Computed values

Q: What does r²SCAN with a full core hole give for an O atom (neighbours Ga at 1.85 Å (which has 4 O), Ga at 1.85 Å (4 O), Ga at 2.04 Å (6 O); 2.68 Å from the defect) at an O vacancy (charge +2; the missing O was bonded to 2 In and 1 Ga; nearest metals In at 2.4 Å, Ga at 2.6 Å, Ga at 2.8 Å, In at 3.0 Å and Ga at 3.2 Å) in amorphous In-Ga-Zn oxide (In:Ga:Zn = 1:2:1) (1 eV broadening, energy scale calibrated to ZnO's measured peak) (remark: such values missed their lab check; a learned potential made the glass)?
A: The onset of the O K-edge absorption (where the cross-section reaches 0.25 Mb) is 532.52 eV, the centroid of the O K-edge absorption (over 528 to 548 eV) is 538.76 eV, the peak energy of the O K-edge absorption (1st of 3 peaks) is 535.4 eV, the peak energy of the O K-edge absorption (2nd of 3 peaks) is 539.1 eV and the peak energy of the O K-edge absorption (3rd of 3 peaks) is 543.0 eV.

Task: estimate the r²SCAN with a full core hole result for an O atom (neighbours In at 2.08 Å (which has 5 O), In at 2.11 Å (5 O), In at 2.14 Å (6 O)) in InGaZnO4 in the amorphous phase (pristine structure from quench run 4, 1 eV line broadening, absolute energy scale set by the measured peak of ZnO) (remark: such values missed their lab check; a learned potential made the glass).
Answer: onset of the O K-edge absorption (where the cross-section reaches 0.25 Mb) 531.16 eV, centroid of the O K-edge absorption (over 528 to 548 eV) 538.00 eV, peak energy of the O K-edge absorption (1st of 4 peaks) 532.8 eV, peak energy of the O K-edge absorption (2nd of 4 peaks) 534.8 eV, peak energy of the O K-edge absorption (3rd of 4 peaks) 537.1 eV and peak energy of the O K-edge absorption (4th of 4 peaks) 542.2 eV

Task: estimate the r²SCAN with a full core hole result for an O atom (neighbours Ga at 1.83 Å (which has 4 O), In at 2.05 Å (5 O), In at 2.19 Å (6 O); 2.9 Å from the defect) at an O vacancy (charge 0; the missing O was bonded to 3 In; nearest metals In at 1.7 Å, In at 1.9 Å, In at 2.6 Å, Ga at 3.4 Å and Ga at 3.5 Å) in indium gallium oxide (amorphous, 1 In per 1 Ga) (1 eV broadening applied, energy calibrant: measured ZnO peak) (remark: such values missed their lab check; a learned potential made the glass).
Answer: onset of the O K-edge absorption (where the cross-section reaches 0.25 Mb) 531.32 eV, centroid of the O K-edge absorption (over 528 to 548 eV) 538.70 eV, peak energy of the O K-edge absorption (1st of 3 peaks) 533.8 eV, peak energy of the O K-edge absorption (2nd of 3 peaks) 538.2 eV and peak energy of the O K-edge absorption (3rd of 3 peaks) 544.8 eV

Q: What does r²SCAN with a full core hole give for an O atom (neighbours In at 2.07 Å (which has 5 O), In at 2.09 Å (5 O), Zn at 2.27 Å (5 O)) in indium zinc oxide (amorphous, 1 In per 1 Zn) (pristine structure from quench run 3, 1 eV line broadening, absolute energy scale set by the measured peak of ZnO) (remark: such values missed their lab check; a learned potential made the glass)?
A: The onset of the O K-edge absorption (where the cross-section reaches 0.25 Mb) is 530.77 eV, the centroid of the O K-edge absorption (over 528 to 548 eV) is 538.14 eV, the peak energy of the O K-edge absorption (1st of 4 peaks) is 532.2 eV, the peak energy of the O K-edge absorption (2nd of 4 peaks) is 535.4 eV, the peak energy of the O K-edge absorption (3rd of 4 peaks) is 539.3 eV and the peak energy of the O K-edge absorption (4th of 4 peaks) is 544.6 eV.

Q: What does LAK with a full core hole on r²SCAN geometries give for an O atom (neighbours Ga at 1.84 Å (which has 4 O), Ga at 1.86 Å (4 O), In at 2.16 Å (6 O)) in amorphous phase of In-Ga-Zn-O with 1:3:2 cation stoichiometry (pristine structure from quench run 4, 1 eV line broadening, absolute energy scale set by the measured peak of ZnO) (remark: such values missed their lab check; a learned potential made the glass)?
A: The onset of the O K-edge absorption (where the cross-section reaches 0.25 Mb) is 532.14 eV, the centroid of the O K-edge absorption (over 528 to 548 eV) is 539.00 eV, the peak energy of the O K-edge absorption (1st of 4 peaks) is 533.8 eV, the peak energy of the O K-edge absorption (2nd of 4 peaks) is 538.8 eV, the peak energy of the O K-edge absorption (3rd of 4 peaks) is 542.2 eV and the peak energy of the O K-edge absorption (4th of 4 peaks) is 547.0 eV.

Q: What does r²SCAN with a full core hole give for an O atom (of a hydroxyl; neighbours Ga at 1.94 Å (which has 4 O), Zn at 2.05 Å (4 O), Zn at 2.21 Å (5 O); H at 0.998 Å; 1.0 Å from the defect) at interstitial H (charge +1; as a hydroxyl; nearest metals Ga at 2.4 Å, Zn at 2.5 Å, Zn at 2.6 Å, Zn at 2.8 Å and Ga at 2.9 Å) in amorphous In-Ga-Zn oxide (In:Ga:Zn = 1:1:2) (1 eV broadening, energy scale calibrated to ZnO's measured peak) (remark: such values missed their lab check; a learned potential made the glass)?
A: The onset of the O K-edge absorption (where the cross-section reaches 0.25 Mb) is 534.18 eV, the centroid of the O K-edge absorption (over 528 to 548 eV) is 539.43 eV, the peak energy of the O K-edge absorption (1st of 2 peaks) is 538.6 eV and the peak energy of the O K-edge absorption (2nd of 2 peaks) is 546.4 eV.

Task: estimate the r²SCAN with half a core hole result for an O atom (neighbours Zn at 1.88 Å (which has 4 O), Zn at 1.89 Å (4 O), In at 2.09 Å (6 O)) in amorphous phase of In-Ga-Zn-O with 2:1:1 cation stoichiometry (pristine structure from quench run 3, 1 eV line broadening, absolute energy scale set by the measured peak of ZnO) (remark: such values missed their lab check; a learned potential made the glass).
Answer: onset of the O K-edge absorption (where the cross-section reaches 0.25 Mb) 531.72 eV, centroid of the O K-edge absorption (over 528 to 548 eV) 538.62 eV, peak energy of the O K-edge absorption (1st of 3 peaks) 534.5 eV, peak energy of the O K-edge absorption (2nd of 3 peaks) 537.5 eV and peak energy of the O K-edge absorption (3rd of 3 peaks) 539.0 eV

Q: What does LAK with a full core hole on r²SCAN geometries give for an O atom (neighbours In at 2.16 Å (which has 6 O), In at 2.19 Å (5 O), In at 2.21 Å (5 O), In at 2.41 Å (6 O); 1.77 Å from the defect) at an O vacancy (charge +2; the missing O was bonded to 3 In; nearest metals In at 1.7 Å, In at 2.3 Å, In at 2.4 Å, In at 3.1 Å and In at 3.3 Å) in amorphous In-Ga-Zn oxide (In:Ga:Zn = 10:1:1) (1 eV broadening, energy scale calibrated to ZnO's measured peak) (remark: such values missed their lab check; a learned potential made the glass; includes a lasting rearrangement of the glass)?
A: The onset of the O K-edge absorption (where the cross-section reaches 0.25 Mb) is 531.26 eV, the centroid of the O K-edge absorption (over 528 to 548 eV) is 537.95 eV, the peak energy of the O K-edge absorption (1st of 3 peaks) is 532.9 eV, the peak energy of the O K-edge absorption (2nd of 3 peaks) is 536.0 eV and the peak energy of the O K-edge absorption (3rd of 3 peaks) is 538.4 eV.

Q: What does LAK with a full core hole on r²SCAN geometries give for an O atom (neighbours Ga at 1.84 Å (which has 4 O), Ga at 1.87 Å (4 O), In at 2.09 Å (5 O)) in amorphous In-Ga-Zn oxide (In:Ga:Zn = 1:3:6) (defect-free, quenched sample 2, 1 eV broadening, energy scale calibrated to ZnO's measured peak) (remark: such values missed their lab check; a learned potential made the glass)?
A: The onset of the O K-edge absorption (where the cross-section reaches 0.25 Mb) is 532.74 eV, the centroid of the O K-edge absorption (over 528 to 548 eV) is 538.58 eV, the peak energy of the O K-edge absorption (1st of 3 peaks) is 534.4 eV, the peak energy of the O K-edge absorption (2nd of 3 peaks) is 537.7 eV and the peak energy of the O K-edge absorption (3rd of 3 peaks) is 546.3 eV.

Q: What does r²SCAN with a full core hole give for an O atom (neighbours In at 2.07 Å (which has 4 O), In at 2.11 Å (5 O), In at 2.16 Å (6 O); 2.58 Å from the defect) at an O vacancy (charge 0; the missing O was bonded to 3 In; nearest metals In at 1.7 Å, In at 2.1 Å, In at 2.3 Å, In at 3.3 Å and In at 4.0 Å) in amorphous In2O3 (1 eV broadening, energy scale calibrated to ZnO's measured peak) (remark: such values missed their lab check; a learned potential made the glass; the structure isn't a minimum in HSE06; it may ionize in a larger cell)?
A: The onset of the O K-edge absorption (where the cross-section reaches 0.25 Mb) is 530.91 eV, the centroid of the O K-edge absorption (over 528 to 548 eV) is 538.04 eV, the peak energy of the O K-edge absorption (1st of 2 peaks) is 532.7 eV and the peak energy of the O K-edge absorption (2nd of 2 peaks) is 537.8 eV.

Task: estimate the LAK with a full core hole on r²SCAN geometries result for an O atom (neighbours Ga at 1.86 Å (which has 4 O), In at 2.05 Å (5 O), In at 2.10 Å (5 O)) in amorphous phase of In-Ga-Zn-O with 4:1:1 cation stoichiometry (pristine structure from quench run 3, 1 eV line broadening, absolute energy scale set by the measured peak of ZnO) (remark: such values missed their lab check; a learned potential made the glass).
Answer: onset of the O K-edge absorption (where the cross-section reaches 0.25 Mb) 531.86 eV, centroid of the O K-edge absorption (over 528 to 548 eV) 538.82 eV, peak energy of the O K-edge absorption (1st of 5 peaks) 534.3 eV, peak energy of the O K-edge absorption (2nd of 5 peaks) 538.0 eV, peak energy of the O K-edge absorption (3rd of 5 peaks) 540.6 eV and peak energy of the O K-edge absorption (4th of 5 peaks) 543.1 eV

Task: estimate the LAK with a full core hole on r²SCAN geometries result for an O atom (of a hydroxyl; neighbours Ga at 1.96 Å (which has 4 O), Ga at 2.15 Å (6 O), Ga at 2.25 Å (5 O); H at 0.979 Å; 0.98 Å from the defect) at interstitial H (charge +1; as a hydroxyl; nearest metals Ga at 2.5 Å, Ga at 2.7 Å, Ga at 2.8 Å, Ga at 2.8 Å and Ga at 2.8 Å) in amorphous Ga2O3 (1 eV broadening, energy scale calibrated to ZnO's measured peak) (remark: such values missed their lab check; a learned potential made the glass).
Answer: onset of the O K-edge absorption (where the cross-section reaches 0.25 Mb) 534.60 eV, centroid of the O K-edge absorption (over 528 to 548 eV) 539.52 eV, peak energy of the O K-edge absorption (1st of 3 peaks) 536.3 eV, peak energy of the O K-edge absorption (2nd of 3 peaks) 539.8 eV and peak energy of the O K-edge absorption (3rd of 3 peaks) 545.7 eV

Task: estimate the r²SCAN with half a core hole result for an O atom (of a hydroxyl; neighbours In at 2.08 Å (which has 6 O), In at 2.18 Å (5 O), Zn at 2.27 Å (5 O); H at 1.010 Å; 1.01 Å from the defect) at interstitial H (charge +1; as a hydroxyl; nearest metals Zn at 2.5 Å, Zn at 2.5 Å, In at 2.5 Å, Ga at 2.8 Å and Ga at 2.8 Å) in amorphous In-Ga-Zn oxide (In:Ga:Zn = 4:2:3) (1 eV broadening, energy scale calibrated to ZnO's measured peak) (remark: such values missed their lab check; a learned potential made the glass).
Answer: onset of the O K-edge absorption (where the cross-section reaches 0.25 Mb) 532.40 eV, centroid of the O K-edge absorption (over 528 to 548 eV) 540.18 eV, peak energy of the O K-edge absorption (1st of 4 peaks) 533.4 eV, peak energy of the O K-edge absorption (2nd of 4 peaks) 537.7 eV, peak energy of the O K-edge absorption (3rd of 4 peaks) 541.2 eV and peak energy of the O K-edge absorption (4th of 4 peaks) 543.1 eV

Task: estimate the r²SCAN with a full core hole result for an O atom (neighbours Ga at 1.89 Å (which has 5 O), In at 2.11 Å (6 O), In at 2.15 Å (6 O)) in indium gallium oxide (amorphous, 3 In per 1 Ga) (pristine structure from quench run 1, 1 eV line broadening, absolute energy scale set by the measured peak of ZnO) (remark: such values missed their lab check; a learned potential made the glass).
Answer: onset of the O K-edge absorption (where the cross-section reaches 0.25 Mb) 531.66 eV, centroid of the O K-edge absorption (over 528 to 548 eV) 538.44 eV, peak energy of the O K-edge absorption (1st of 2 peaks) 534.1 eV and peak energy of the O K-edge absorption (2nd of 2 peaks) 537.8 eV

Q: What does r²SCAN with a full core hole give for an O atom (of a hydroxyl; neighbours Zn at 2.00 Å (which has 4 O), Zn at 2.03 Å (4 O), Zn at 2.08 Å (6 O); H at 1.002 Å; 1.0 Å from the defect) at interstitial H (charge +1; as a hydroxyl; nearest metals Zn at 2.4 Å, Zn at 2.4 Å, Zn at 2.5 Å, Zn at 2.7 Å and Zn at 2.8 Å) in amorphous phase of In-Ga-Zn-O with 1:1:4 cation stoichiometry (1 eV broadening applied, energy calibrant: measured ZnO peak) (remark: such values missed their lab check; a learned potential made the glass)?
A: The onset of the O K-edge absorption (where the cross-section reaches 0.25 Mb) is 533.55 eV, the centroid of the O K-edge absorption (over 528 to 548 eV) is 539.68 eV, the peak energy of the O K-edge absorption (1st of 2 peaks) is 539.2 eV and the peak energy of the O K-edge absorption (2nd of 2 peaks) is 545.9 eV.

Q: What does r²SCAN with a full core hole give for an O atom (neighbours Zn at 1.89 Å (which has 3 O), Zn at 1.97 Å (4 O), Zn at 2.04 Å (4 O), Zn at 2.12 Å (4 O); 3.14 Å from the defect) at an O vacancy (charge +2; the missing O was bonded to 1 In and 3 Zn; nearest metals Zn at 2.2 Å, Zn at 2.6 Å, In at 2.7 Å, Zn at 2.7 Å and Zn at 3.3 Å) in amorphous phase of In-Ga-Zn-O with 3:1:1 cation stoichiometry (1 eV broadening applied, energy calibrant: measured ZnO peak) (remark: such values missed their lab check; a learned potential made the glass)?
A: The onset of the O K-edge absorption (where the cross-section reaches 0.25 Mb) is 532.13 eV, the centroid of the O K-edge absorption (over 528 to 548 eV) is 538.43 eV and the peak energy of the O K-edge absorption (the only peak) is 535.1 eV.